gaseous Si(OSiH3), name: (siloxo)silicon / binary-encounter-Bethe (BEB) theory on Hartree-Fock orbitals with an ωB97M-V threshold (remark: not checked against measurements) / maximum total electron-impact ionization cross section 9.08 Å² / E(σ_max) for electron-impact ionization 62 eV
gaseous GeH3(NEt2), name: (diethylamino)germane / binary-encounter-Bethe (BEB) theory on Hartree-Fock orbitals with an ωB97M-V threshold (remark: not checked against measurements) / maximum total electron-impact ionization cross section 17.3 Å² / E(σ_max) for electron-impact ionization 72 eV
gaseous Al(CF3)2, name: bis(trifluoromethyl)aluminium / binary-encounter-Bethe (BEB) theory on Hartree-Fock orbitals with an ωB97M-V threshold (remark: not checked against measurements) / maximum total electron-impact ionization cross section 10.8 Å² / E(σ_max) for electron-impact ionization 112 eV
gaseous GaCl2(NH3), name: amminedichlorogallium / binary-encounter-Bethe (BEB) theory on Hartree-Fock orbitals with an ωB97M-V threshold (remark: not checked against measurements) / maximum total electron-impact ionization cross section 12.3 Å² / E(σ_max) for electron-impact ionization 71 eV
gaseous Ru(CO)3(PH3), name: tricarbonyl(phosphine)ruthenium / binary-encounter-Bethe (BEB) theory on Hartree-Fock orbitals with an ωB97M-V threshold (remark: not checked against measurements; Hartree-Fock's electronic state may differ from DFT's) / maximum total electron-impact ionization cross section 17.7 Å² / E(σ_max) for electron-impact ionization 82 eV
gaseous CuCl(SMe2), name: chloro(dimethyl sulfide)copper / binary-encounter-Bethe (BEB) theory on Hartree-Fock orbitals with an ωB97M-V threshold (remark: not checked against measurements; its ionization threshold is unsure; Hartree-Fock's electronic state may differ from DFT's) / maximum total electron-impact ionization cross section 14.7 Å² / E(σ_max) for electron-impact ionization 82 eV
gaseous TeF5, name: tellurium pentafluoride / binary-encounter-Bethe (BEB) theory on Hartree-Fock orbitals with an ωB97M-V threshold (remark: not checked against measurements) / maximum total electron-impact ionization cross section 7.56 Å² / E(σ_max) for electron-impact ionization 122 eV
gaseous ZrCp(OH)2, name: (cyclopentadienyl)dihydroxozirconium / binary-encounter-Bethe (BEB) theory on Hartree-Fock orbitals with an ωB97M-V threshold (remark: not checked against measurements; Hartree-Fock's electronic state may differ from DFT's) / maximum total electron-impact ionization cross section 18.9 Å² / E(σ_max) for electron-impact ionization 77 eV
gaseous SeOF, name: fluorooxoselenium / binary-encounter-Bethe (BEB) theory on Hartree-Fock orbitals with an ωB97M-V threshold (remark: not checked against measurements) / maximum total electron-impact ionization cross section 5.36 Å² / E(σ_max) for electron-impact ionization 93 eV
gaseous SnMe(OMe), name: methoxo(methyl)tin / binary-encounter-Bethe (BEB) theory on Hartree-Fock orbitals with an ωB97M-V threshold (remark: not checked against measurements) / maximum total electron-impact ionization cross section 11.5 Å² / E(σ_max) for electron-impact ionization 70 eV
gaseous BiMe, name: methylbismuth / binary-encounter-Bethe (BEB) theory on Hartree-Fock orbitals with an ωB97M-V threshold (remark: not checked against measurements) / maximum total electron-impact ionization cross section 8.90 Å² / E(σ_max) for electron-impact ionization 52 eV
gaseous Co(SiH3)(CO), name: carbonyl(silyl)cobalt / binary-encounter-Bethe (BEB) theory on Hartree-Fock orbitals with an ωB97M-V threshold (remark: not checked against measurements; its ionization threshold is unsure; Hartree-Fock's electronic state may differ from DFT's) / maximum total electron-impact ionization cross section 10.5 Å² / E(σ_max) for electron-impact ionization 72 eV
gaseous YCl2, name: yttrium dichloride / binary-encounter-Bethe (BEB) theory on Hartree-Fock orbitals with an ωB97M-V threshold (remark: not checked against measurements; Hartree-Fock's electronic state may differ from DFT's) / maximum total electron-impact ionization cross section 11.1 Å² / E(σ_max) for electron-impact ionization 64 eV
gaseous Al(SiH3)2, name: bis(silyl)aluminium / binary-encounter-Bethe (BEB) theory on Hartree-Fock orbitals with an ωB97M-V threshold (remark: not checked against measurements) / maximum total electron-impact ionization cross section 13.2 Å² / E(σ_max) for electron-impact ionization 53 eV
gaseous 1-C6H12, name: 1-hexene / binary-encounter-Bethe (BEB) theory on Hartree-Fock orbitals with an ωB97M-V threshold / maximum total electron-impact ionization cross section 15.4 Å²
gaseous CuBr, name: copper monobromide / binary-encounter-Bethe (BEB) theory on Hartree-Fock orbitals with an ωB97M-V threshold (remark: not checked against measurements; its ionization threshold is unsure; Hartree-Fock's electronic state may differ from DFT's) / maximum total electron-impact ionization cross section 7.75 Å² / E(σ_max) for electron-impact ionization 70 eV